| Formula | Case | Theory | Remark | Removal energy at the easiest site found, with any ligands taken from the surface [eV] |
|---|---|---|---|---|
| rearranged form of hydroxylated tetragonal SrTiO3(001), SrO-ended, with OH that bridge two Sr and lattice OH, after replacing 3.3 OH per nm² by Cl | removal of one surface atom as SrCl2(g), 1.21 nm² cell | HSE06//r2SCAN+rVV10 | not checked against measurements; an upper bound | 3.52 |
| pristine 4H-SiC(11-20) slab after HCl adsorption at 7.5 per nm² | removal of one surface atom as CCl4(g), periodic surface cell, 1.07 nm² in area | RPBE//r2SCAN+rVV10 | not checked against measurements; an upper bound | 11.20 |
| initially bare Mo(211), after adsorbing 2.1 S per nm² | removal of one surface atom as Mo(g), 0.97 nm² cell | RPBE//r2SCAN+rVV10 | not checked against measurements; an upper bound; r2SCAN+rVV10's magnetism here may be an artefact | 6.27 |
| initially clean Si(111)-(2×2) adatom–rest-atom surface after adsorption of 15.6 Cl atoms per nm² | removal of one surface atom as SiCl2(g), periodic surface cell, 1.53 nm² in area | r2SCAN+rVV10 | not checked against measurements; a rebuilt layer, which a real surface needn't reach; an upper bound | 1.62 |
| F/Au(111) with 20.6 F atoms nm⁻² adsorbed on the originally clean surface | removal of one surface atom as AuF(g), periodic surface cell, 0.87 nm² in area | r2SCAN+rVV10 | not checked against measurements; a rebuilt layer, which a real surface needn't reach; an upper bound | 3.23 |
| NH2/H-terminated GaN(10-10) (NH2 on every top Ga, H on every top N) with 4.1 NH2 nm⁻² exchanged for Cl | removal of one surface atom as GaCl3(g), periodic surface cell, 0.99 nm² in area | r2SCAN+rVV10 | not checked against measurements; an upper bound | 9.77 |
| initially bare cubic TaN(100), after replacing 1.3 N per nm² by 2 O each | removal of one surface atom as Ta(g), 0.77 nm² cell | r2SCAN+rVV10 | not checked against measurements; a rebuilt layer, which a real surface needn't reach; an upper bound; r2SCAN+rVV10's magnetism here may be an artefact; the starting surface has a lower form | 13.28 |
| H-adsorbed β-Si3N4(10-10) (6.0 atoms/nm² added to the pristine surface) | removal of one surface atom as NH3(g), periodic surface cell, 1.32 nm² in area | HSE06//r2SCAN+rVV10 | not checked against measurements; a rebuilt layer, which a real surface needn't reach; an upper bound | 4.91 |
| rearranged OH-terminated amorphous InGaZnO4 after adsorption of 5.2 HCl/nm² | removal of one surface atom as GaCl3(g), periodic surface cell, 1.16 nm² in area | HSE06//r2SCAN+rVV10 | not checked against measurements; a rebuilt layer, which a real surface needn't reach; an upper bound; one patch of a glass that a learned potential made | 3.50 |
| initially bare InP(110), after adsorbing 10.9 I per nm² | removal of one surface atom as InI3(g), 1.47 nm² cell | rev-vdW-DF2//r2SCAN+rVV10 | not checked against measurements; a rebuilt layer, which a real surface needn't reach; an upper bound | 1.03 |
| initially bare W(110), after adsorbing 7.1 Br per nm² | removal of one surface atom as WBr5(g), 0.85 nm² cell | r2SCAN+rVV10 | not checked against measurements; an upper bound | 11.72 |
| HCl-modified AlN(0001) (2.0 HCl adsorbed per nm², top Al initially 75% OH-capped and 25% H2O-capped) | removal of one surface atom as NH3(g), periodic surface cell, 1.00 nm² in area | rev-vdW-DF2//r2SCAN+rVV10 | not checked against measurements; a rebuilt layer, which a real surface needn't reach; an upper bound; the polar slab has an unscreened field; the starting surface has a lower form | 2.87 |
| rearranged fluorinated m-HfO2(-111) with surface F, after HF adsorption to a coverage of 6.1 nm⁻² | removal of one surface atom as HfF4(g), periodic surface cell, 1.31 nm² in area | HSE06//r2SCAN+rVV10 | not checked against measurements; a rebuilt layer, which a real surface needn't reach; an upper bound | 1.88 |
| partially F-substituted Ge(111):H (one H per top Ge atom, 4.8 H nm⁻² exchanged for F) | removal of one surface atom as GeF4(g), periodic surface cell, 1.25 nm² in area | HSE06//r2SCAN+rVV10 | not checked against measurements; an upper bound; its electronic state is in doubt | 4.31 |
| diamond(100)-(2×1), with one H on each dimer atom, after replacing 4.0 H per nm² by F | removal of one surface atom as CF2(g), periodic surface cell, 1.01 nm² in area | r2SCAN+rVV10 | not checked against measurements; an upper bound | 8.82 |
| O/Ir(100) with 3.4 O atoms nm⁻² adsorbed on the originally clean surface | removal of one surface atom as IrO2(g), periodic surface cell, 1.18 nm² in area | RPBE//r2SCAN+rVV10 | not checked against measurements; an upper bound | 4.93 |